DFT results

crystal	space group	case	theory	remark	surface energy γ [J/m²]	experimental value
CuSO₄·5H₂O	P1̄, #2	(011̄) face	r2SCAN+rVV10	-	0.27	-
Mg3MoN4	P-62m	(0001) surface	DFT (r2SCAN)	-	1.03	-
3C-silicon carbide	F4̄3m, #216	(331) face	DFT (r2SCAN)	may be polar	3.73	SiC (phase not stated): mean surface energy 2.8 J/m² (ceramic)
Ti₇Ca₈SiO₂₄	P1̄, #2	(010) face	DFT (r2SCAN)	-	1.25	-